formula & functional & remark & result \\
\hline
NbB$_{2}$ on a ZnO(000-1) substrate & r2SCAN & - & interface energy -0.47 J/m² \\
ScPt on a 3C-SiC(001) substrate & r2SCAN with HSE06 band edges & this method failed its lab check & electron barrier 0.62 eV; hole barrier 1.60 eV \\
Lu3Si5 on BAs(001) & r2SCAN with HSE06 band edges & this method failed a lab check: a barrier's change between two contacts on one III–V crystal; this method failed a lab check: a barrier's change between two nitrides or other such compounds on Si or Ge & electron barrier 1.16 eV; hole barrier 0.60 eV \\
SnO2-ended BaSnO$_{3}$(001) (cubic perovskite type) covered by Cu$_{3}$Au(111) & r2SCAN+rVV10 & - & spacing 2.07 Å \\